Calculated properties

r2SCAN+rVV10 gives Cs2BeSnSe4 (Fddd) a field gradient Vzz (Cs) of 6.26 ×10²¹ V/m², a field gradient's asymmetry (Cs) of 0.05, a quadrupole coupling size (Cs) of 0.519 MHz, a highest NQR line (Cs) of 0.111 MHz, a field gradient Vzz (Be) of -0.053 ×10²¹ V/m² and a field gradient's asymmetry (Be) of 0.79.
DFT-r2SCAN gives Y5P4S (I4/m) a field gradient Vzz (P) of -0.48 ×10²¹ V/m², a field gradient's asymmetry (P) of 0.32, a field gradient Vzz (S) of -0.21 ×10²¹ V/m², a field gradient's asymmetry (S) of 0.00, a quadrupole coupling size (S) of 0.351 MHz and a highest NQR line (S) of 0.176 MHz.
r2SCAN+rVV10 gives Tl2Sc2SnSe6 (C2/m) a field gradient Vzz (Sn) of -2.92 ×10²¹ V/m² and a field gradient's asymmetry (Sn) of 0.50.
DFT-r2SCAN predicts that EuAgScS3 (C2/m) has a field gradient Vzz (Ag) of -6.52 ×10²¹ V/m², a field gradient's asymmetry (Ag) of 0.12, a field gradient Vzz (Eu) of -6.47 ×10²¹ V/m², a field gradient's asymmetry (Eu) of 0.81, a quadrupole coupling size (Eu) of 141 MHz and a highest NQR line (Eu) of 38.5 MHz.